Computed values

HfTi$_3$V$_2$Si$_4$Ge$_2$ [Pmm2] by PET-OMat-S (machine-learned potential) → highest zone-center phonon frequency of the computed cell 382.1 1/cm
BaSrPd$_2$Pb$_6$ [Amm2] by MACE-MPA-0 (machine-learned potential) → highest zone-center phonon frequency of the computed cell 135.0 1/cm, E$_{mix}$ (ref. SrPdPb$_3$ and BaPdPb$_3$, both I4mm) 0.560 meV per atom
Hg2Al7InSb8Te2 [Pm] by PET-OMAD-S (machine-learned potential) → highest zone-center phonon frequency of the computed cell 324.5 1/cm, E$_{mix}$ (ref. HgIn$_4$Sb$_4$Te and HgAl$_4$Sb$_4$Te, both R3m) 2.097 meV per atom
Pb$_8$Se$_5$STe$_2$ [F222] by PET-OMat-S (machine-learned potential) → highest zone-center phonon frequency of the computed cell 145.8 1/cm